First-principles data

1. B2 AgMg (Pm-3m, cubic): PET-OMAD-S (machine-learned potential) K_0 67 GPa; vs lab value: bulk modulus 66.2 GPa (beta', single crystal, 250 K, from single-crystal elastic constants)
2. zirconium nitride (ZrN) (Fm-3m, cubic), on the lattice of TiN: PBEsol K_0 669 GPa; vs lab value: unstrained ZrN (cubic rocksalt, Fm-3m): bulk modulus 249 GPa